First-principles data

Bi2AgSe3F (P21/m) / r2SCAN meta-GGA / shear modulus of elasticity 15.6 GPa / Young modulus 43.0 GPa / ν 0.38 / volumetric mass density 7.51 g/cm^3 / K 58.2 GPa / A^U 0.44
Ni2ScCaGe2 (P-3m1) / r2SCAN meta-GGA / shear modulus of elasticity 52.7 GPa / Young modulus 132 GPa / ν 0.25 / volumetric mass density 5.52 g/cm^3 / K 84.3 GPa / A^U 0.69
NaSH (P21/m) / r2SCAN meta-GGA / shear modulus of elasticity 11.2 GPa / Young modulus 28.8 GPa / ν 0.29 / volumetric mass density 1.83 g/cm^3 / K 22.9 GPa / A^U 0.81 [experimental value: NaSH (rhombohedral, R-3m): density = 1.79 g/cm³]
SmAsTe (Pnma) / r2SCAN+rVV10 / shear modulus of elasticity 46.7 GPa / Young modulus 115 GPa / ν 0.23 / volumetric mass density 7.48 g/cm^3 / K 70.4 GPa / A^U 0.28